Calculated properties

With HSEsol, we obtain for epsilon-TeI4 a calculated band gap of 2.45 eV.

Calculations on Cs3As (P6_3cm) (on the r2SCAN+rVV10 structure) with G0W0 from r²SCAN yield a calculated band gap of 0.80 eV.

Calculations on Ba4Ge3S9Cl2 (P6_3) (on the r2SCAN+rVV10 structure) with G0W0 from PBE yield a calculated band gap of 4.20 eV. As measured, it has a band gap of 2.91 eV (hexagonal).

Calculations on YLiF4 (I4_1/a) (on the r2SCAN structure) with PBEsol-1/2 yield a calculated band gap of 11.58 eV. Experiment gives it a band gap of 10.0 eV (scheelite).

Calculations on CdNa2Ge2S6 (Cc) (on the r2SCAN structure) with HSE06 with spin-orbit coupling yield a calculated band gap of 3.42 eV.

Calculations on rock-salt CrN (Fm-3m) with HSE06+D3 yield a calculated band gap of 1.44 eV.

Calculations on skutterudite RhSb3 with HSE06+D3 yield a calculated band gap of 0.27 eV.

With vdW-DF2, we obtain for goslarite (ZnSO4·7H2O) a calculated band gap of 4.26 eV.